Simulation summary

Calculations on the AuAg3 (0001) surface (space group P6_3/mmc) (11.8-Å-thick slab) with DFT-PBEsol yield an E_vac − EF of 4.72 eV. Calculations on the CsSeO4 (001) surface (space group I4_1/amd) (10.9-Å-thick slab) with SevenNet-l3i5 (machine-learned potential) yield a surface energy of 0.08 J/m2. With MACE-MPA-0 (machine-learned potential), we obtain for SnGe2Se2Te (space group P3m1) a K0 of 29 GPa. With PBE+D3(BJ), we obtain for the (10-10) surface of wurtzite AlN (space group P63mc) (16.2 Å film) (remark: doubtful: it includes the strain energy of another functional's geometry) a surface energy of 2.60 J/m2. Calculations on P_O in a sheet of tin dioxide (7.14% P substitution) with DFT (r2SCAN) yield a z_max − z_min of the atomic positions of 2.772 Å, a ⟨d⟩ from the doped site to its 3 NNs of 2.529 Å and an areal strain based on area per atom of 2.891 %. With DFT-PBE, we obtain for the (110) surface of chalcopyrite AgGaS2 (space group I-42d) (4.1 Å film) an E_vac − E_VBM of 6.33 eV. In experiments on WTe2 (1T'), the band gap is 0.06 eV (monolayer, film, epitaxial, approximate, spin-orbit gap, STS and ARPES). Calculations on an atomically thin sheet of 2H-tungsten ditelluride (4L) with HSE06@PBE yield a calculated VBM–CBM gap of 1.34 eV. Calculations on SnGe2N4 (space group P21/m) with DFT-PBEsol yield a K0 of 160 GPa. With DFT-PBEsol, we obtain for the TiCoSi (100) surface (space group Pnma) (12.1-Å-thick slab) a D(E) averaged from about 0.2 eV below to about 0.2 eV above EF of 0.919 states/eV per atom. With r²SCAN+rVV10, we obtain for a sheet of TaSn2S5Se (space group Cm) (2 layers) a cleavage energy of 0.28 J/m2. With DFT-PBEsol, we obtain for Zn3STe2 (space group P3m1) a K0 of 56 GPa. Calculations on neutral O_i in hexagonal lanthanum chloride (supercell of 24 atoms) with DFT (r2SCAN) yield a maximum host-atom displacement of 0.814 Å. With WC, we obtain for Cu3Ni (space group Pm-3m) (remark: doubtful) an average vF of 4.877 10⁵ m/s. Calculations on the ordered Si0.5Ge0.5 (11-20) surface (space group R-3m) (film thickness: 7.9 Å, termination: H) with MS2 yield an E_vac − E_VBM of 4.89 eV. With optB86b-vdW, we obtain for Sc2GeSiO7 (space group Cm) a CBM effective mass of 2.18 m_0. Calculations on the Ti3CN2 (001) surface (space group Immm) (18.0-Å-thick slab) with DFT-PBEsol yield a calculated VBM–CBM gap of 0.00 eV. Calculations on an atomically thin sheet of germanium carbide with DFT-PBE yield an E_vac − E_VBM of 4.85 eV. Calculations on Pd substituting for Si in stishovite (SiO2) (space group P42/mnm) (1 in 8) with DFT-PBE (remark: doubtful: it includes the strain energy of another functional's geometry) yield a ΔE_sub of 7.86 eV. As measured, BaS (cubic, Fm-3m) has an ionisation energy of 4.9 eV (298 K, photoelectric threshold). Calculations on the rock-salt barium sulfide (110) surface (20.2-Å-thick slab) with revPBE+D3 yield an E_vac − E_VBM of 3.15 eV. With PBE+D3(BJ), we obtain for an atomically thin sheet of ordered InSe0.5S0.5 (space group R3m) (2L) an average nearest-neighbor distance of 2.593 Å, a z_max − z_min of the atomic positions of 13.46 Å and a mean interlayer distance of 8.188 Å. Calculations on the Ga3PAsSb (100) surface (space group Imm2) (6.2-Å-thick slab) with DFT-PBE (remark: doubtful) yield an E_vac − EF of 4.66 eV. With optB88-vdW, we obtain for neutral V_W (next to 3 S and 3 Se) in ordered W0.4Mo0.6S0.6Se1.4 (space group Cm) (supercell of 30 atoms) a total spin magnetic moment of the cell of 0.001 μB and a largest atomic spin magnetic moment of 0.000 μB. With DFT-PBE, we obtain for ordered Cs4.5K1.5InAs3 (space group Pm) a formation energy of -0.39 eV/atom. With HSEsol, we obtain for neutral V_C (4-fold site) in SnSi2C3 (space group Imm2) (supercell of 30 atoms) a calculated max. energy gap near EF of 1.074 eV and a calculated ε(lowest unoccupied) − ε(highest occupied) of 0.910 eV.